DFT results

With r2SCAN meta-GGA, we obtain for monoclinic La4Ga2O9 (space group P2_1/c) (absolute temperature 300 K) a phononic part of the thermal conductivity of 1.7 W/(m·K), a κL (isotopically pure) of 1.7 W/(m·K), a phonon thermal conductivity for a grain size of 100 nm of 1.3 W/(m·K), a phonon thermal diffusivity of 0.82 mm²/s, a heat capacity at constant volume (Cv) of 2.08 MJ/(m³ K) and a specific-heat-weighted anharmonic phonon linewidth in percent of frequency of 4.0.